First-principles data

Task: estimate the r2SCAN result for an In atom (bonded to 5 O; 2.20 Å from the defect) at an O vacancy holding one H (charge -1; as H on metal; the missing O was bonded to 3 In; nearest metals In at 2.0 Å, In at 2.2 Å, In at 2.3 Å, Ga at 3.2 Å and Zn at 3.6 Å) in underdense amorphous InGaZnO4 of density 4.75 g/cm³ (remark: such values missed their lab check, which had only other elements; a learned potential made the glass; it may ionize in a larger cell; metals trap two of the electrons, and in HSE06 such forms are almost never as stable as charge +1).
Answer: ¹¹⁵In quadrupole coupling C_Q (eQV_zz/h) 335 MHz and EFG tensor asymmetry 0.67

Q: What does ωB97M-V//ωB97X-D3(BJ) give for gaseous GaMe2(SiMe3) (name: dimethyl(trimethylsilyl)gallium)?
A: The ΔE for cation relaxation from the neutral equilibrium structure is -0.84 eV.

Q: What does ωB97M-V/SMD//B3LYP-D4 give for the aqueous BF2-OSi(OH)3 + H2O reaction with H3PO4 assistance (B-O cleavage, borosilicate glass cluster model) (with 3 extra explicit water molecules and 1 M etchant, via an associative route) (remark: this method missed its lab check; in ωB97M-V/SMD it lies below a neighboring minimum, so is no barrier from that side)?
A: The ΔG(TS2, 2 H transfers) vs. separated reactants at 25 °C is -14.1 kJ/mol.

Task: estimate the scalar-relativistic r2SCAN result for an isolated pair of neutral Mg and Au atoms (lowest electronic state found, the interaction energy over the bare nuclei's repulsion) (remark: not checked against measurements).
Answer: interatomic screening function at 1.2 Å separation 0.00423, interatomic screening function at 1.3 Å separation 0.00292, interatomic screening function at 1.4 Å separation 0.00199, interatomic screening function at 1.5 Å separation 0.00132, interatomic screening function at 1.6 Å separation 0.000831 and interatomic screening function at 1.8 Å separation 0.000209

Task: estimate the rev-vdW-DF2 result for Rh_2 cluster adsorbed on a freestanding MoS2 monolayer with a top-side S vacancy concentration of 1/16 (putative global minimum, unreacted with the surface) (remark: the same calculation in r2SCAN+rVV10 missed its lab check).
Answer: energy per atom above the bulk-metal reference 1.62 eV and cluster binding energy per atom with respect to atoms in vacuum (> 0 if bound) 4.49 eV

Q: What does r2SCAN on HSE06 geometries give for substitutional N on the O site in baddeleyite-type HfO2 (charge +2, spin 1/2, on the O site with 3 Hf at a mean 2.08 Å, about C1 symmetry, nucleus: Hf with 7 O at 2.05 to 2.27 Å, 3.1 Å from the atom with the most spin)?
A: The site spin magnetisation (Voronoi-cell integration) is 0.006 electrons.

Q: What does r2SCAN+rVV10 give for HfO2:Zr (space group P42/nmc, 25 at.% Zr on a cation basis, dopants successively filling neighboring cation planes ⊥ the polar phase's a axis) (Hf24Zr8O64 periodic cell, no epitaxial constraint, relaxed lattice)?
A: The effective coordination number (ECN) of Zr is 6.6, the mean Zr bond length is 2.149 Å, the effective coordination number (ECN) of Hf is 6.6, the mean Hf bond length is 2.141 Å, the effective coordination number (ECN) of O is 3.3 and the mean O bond length is 2.143 Å.

Task: estimate the r2SCAN+rVV10 result for the reaction C2H4(g) → C2H4* (addition to dangling bonds; one C atom bonds to each site) at the two atoms of the upper terrace's last dimer (bare Si and bare Si) on clean Si(001)-(2×1) terraces separated by rebonded SB steps (A = 4.73 nm² per surface cell) (remark: not checked against measurements; the steps were kept buckled, though a level form with spins is lower in some methods).
Answer: ΔE_ads before reaction (negative if bound) -0.63 eV and reaction energy from separated reactants to product -2.29 eV

Q: What does CCSD(T)//ωB97X-D3(BJ) give for the dissociative (e,2e) reaction of gas-phase BI leading to I⁺ and atomic B (remark: not checked against measurements)?
A: The thermochemical threshold Eth(0 K) is 13.61 eV.

Q: What does r2SCAN give for an O atom (bonded to 2 In and 2 Zn; 3.58 Å from the defect) at interstitial H (charge -1; as a hydroxyl; nearest metals Zn at 2.6 Å, Zn at 2.6 Å, Ga at 2.6 Å, Ga at 2.6 Å and In at 2.9 Å) in a-InGaZnO (In:Ga:Zn = 1:1:2) (remark: not checked against measurements; a learned potential made the glass; metals trap two of the electrons, and in HSE06 such forms are almost never as stable as charge +1; includes a lasting rearrangement of the glass; without the cell's charged background, about 0.2 eV higher per unit of positive charge; with the core hole its sign may differ)?
A: The initial-state oxygen 1s core-electron binding energy minus its mean value in the film without defects is 0.01 eV and the initial-state ΔBE(O 1s) vs. the same atom without the defect is -0.09 eV.

Task: estimate the HSE06 result for wurtzite Al0.67Sc0.33N with C on 4.17% of the anion sites and O on 4.17% of the anion sites (stress-free, one quasi-random Al32Sc16C2N44O2 cell) (remark: not checked against measurements).
Answer: a-axis lattice parameter 3.277 Å and c lattice parameter 4.956 Å

Task: estimate the scalar-relativistic PBE0 result for an isolated neutral Al–Ar atom pair (state: lowest found, energy reference: free atoms) (remark: not checked against measurements).
Answer: pair potential V(r) at r = 0.9 Å 106.6 eV, pair potential V(r) at r = 1 Å 75.18 eV, pair potential V(r) at r = 1.1 Å 52.01 eV, pair potential V(r) at r = 1.2 Å 35.34 eV, pair potential V(r) at r = 1.3 Å 23.85 eV and pair potential V(r) at r = 1.4 Å 16.12 eV

Task: estimate the r2SCAN+rVV10 result for the reaction RuCpEt(CO)2 → Ru(C5H5)(CO)2* + Et* (RuCpEt(CO)2 = dicarbonyl(cyclopentadienyl)(ethyl)ruthenium) on bare C54-TiSi2(001) (1.57 nm² cell) (remark: this method missed its lab check on barriers; a higher saddle may lie on the way; includes a rearrangement of the surface; the adsorbed molecule has a nearly broken bond; the slab has a lower form).
Answer: surface reaction barrier starting from the adsorbed state 1.37 eV

Task: estimate the HSE06 (partly with r2SCAN force constants) + T-matrix result for the O vacancy in beta-Ga2O3 (O site, CN = 3, incl. 2 Ga_oct, q = +2) (remark: not checked against measurements; the defect's scattering is probably a little low; a weak resonance can come from the cell's size; a lower structure may have been missed; this charge state may not be the stable one).
Answer: frequency of resonant phonon scattering 2.0 THz

Q: What does r2SCAN ΔSCF on r2SCAN+rVV10 geometries give for a Cl atom (bonded to 3 Cu of the surface; one of 3 alike) of reacted AsCl3 (split into As (on Cu) and 3 × Cl (on Cu)) on clean Cu(111) (1.14 nm⁻² coverage) (remark: not checked against measurements; other products may be lower)?
A: The Cl 2p3/2 core-level shift (CLS) from Cl bound to As in gas-phase AsCl3 after conversion to the vacuum scale by adding the adsorbate-free surface's work function is -2.87 eV, the initial-state contribution to the chlorine 2p3/2 chemical shift from chlorine bonded to arsenic in AsCl3 vapour, corrected by adding the adsorbate-free substrate's work function is -0.10 eV and the core-hole screening part of the Cl 2p3/2 CLS relative to Cl bonded to As in an isolated AsCl3 molecule, with the pre-adsorption surface work function added to the binding energy is -2.77 eV.

Task: estimate the harmonic transition-state theory on r2SCAN+rVV10//rev-vdW-DF2 result for CHCCH(a) → CHC(a) + CH(a) on the tungsten (110) surface (remark: the same calculation in rev-vdW-DF2 missed its lab check on barriers).
Answer: lg(k_fwd/s⁻¹) at 200 °C 9.6, lg(k_fwd/s⁻¹) at 300 °C 10.2, lg(k_fwd/s⁻¹) at 400 °C 10.7 and log10 kb (s⁻¹ per site, unit coverages) at 300 °C -2.2

Task: estimate the optB88-vdW//rev-vdW-DF2 result for COOH(a) → CO(a) + OH(a) on the rhodium (111) surface (remark: not checked against measurements).
Answer: reaction energy at infinite separation of the adsorbed species -0.51 eV

Task: estimate the LC-ωPBE-D3(BJ)/SMD//B3LYP-D4 result for the aqueous cleavage of the Si-O bond of Si(OH)3-OSiH3 (a cluster model of SiO2) by water (helped by acetic acid) (with 3 extra explicit water molecules and 1 M etchant, via an associative route) (remark: this method missed its lab check; the change with temperature is unreliable).
Answer: log10 k (Eyring, per bond, k in s⁻¹, 80 °C, 1 M etchant) -0.3

Task: estimate the ωB97X-D3(BJ) result for the entrance-channel complex of the gas-phase WCl5 + C6H5OH → W(OC6H5)Cl4 + HCl reaction (doublet; second reactant: a molecular model of a phenolic hydroxyl; surface modeled: an oxidised carbon mask, or a resist).
Answer: W–Cl distance (bond broken in the reaction) 2.31 Å, Mayer bond index of the W-Cl bond that the reaction cleaves 1.04, H–O distance (bond broken in the reaction) 0.97 Å, Mayer bond index of the H-O bond that the reaction cleaves 0.92, W–O separation for the bond created by the reaction 2.28 Å and Mayer bond order of the W–O bond formed in the reaction 0.32

Q: What does HSE06 give for Al-for-Hf substitution in a monoclinic HfO2(010) stack with TiN(001) electrodes on both sides (interface 1, m-HfO2 side, 10.7 Å from the electrode's surface plane, site bonded to 7 O, 9.4×10¹³ /cm²) (remark: one site in one model; a hybrid's energy for a metal is a doubtful reference; not checked against measurements)?
A: The defect formation energy, Fermi level at that of the electrode, fcc Al and hcp Hf references is 1.62 eV.

Q: What does PBEsol + Landauer transport give for the (22-43) twin boundary in WC-type WC (remark: the same calculation in r2SCAN missed its lab check on pure metals' clean boundaries)?
A: The RA product is 7.49 fΩ m², the mean electron reflection probability is 69.6 % and the Landauer conductance divided by cross-sectional area is 0.09296 ×10¹⁵ S/m².

Task: estimate the optB88-vdW//r2SCAN+rVV10 result for the reaction Ru(tmm)(CO)3 → Ru(tmm)(CO)2* + CO (Ru(tmm)(CO)3 = tricarbonyl(trimethylenemethane)ruthenium) at a full inhibitor layer of methanesulfonic acid (bound by MeSO3H + OH* → CH3SO3* + H2O; 3.4 per nm²) on amorphous SiO2 with 4.1 OH/nm² (A = 1.45 nm² per cell) (remark: not checked against measurements; from a constrained structure, not a true saddle; one patch of a glass that a learned potential made; the constraint may raise the top; the slab has a lower form).
Answer: transition-state energy relative to the separated reactants 2.40 eV, surface reaction barrier starting from the adsorbed state 3.23 eV and ΔE‡ shift of the TS level by the inhibitor (inhibited − uninhibited, best site on each) 1.69 eV

Q: What does r2SCAN+rVV10 give for tBuOH adsorbed on bare NiSi(010), in the setting Pnma, whose b is the shortest axis (associative (non-dissociative) adsorption at 0.89 nm⁻²) (remark: the thin slab distorts; the surface is metastable, as it has a lower form)?
A: The shortest adsorbate–surface O–Si distance is 1.83 Å, the largest adsorption-induced change in C-O bond length is 0.077 Å, the largest adsorption-induced change in O-H bond length is 0.041 Å and the largest-magnitude change in C-C bond length on adsorption (signed) is -0.012 Å.

Q: What does RPBE-D3//r2SCAN+rVV10 give for AlMeCl2 adsorbed on Si0.5Ge0.5(100)-(2×1), with one H on each dimer atom (associative (non-dissociative) adsorption at 0.82 nm⁻²) (remark: not checked against measurements; one random arrangement of the alloy; counts from the monomer, though the vapour can be largely dimers)?
A: The adsorption energy E_ads (negative = exothermic) is -0.66 eV.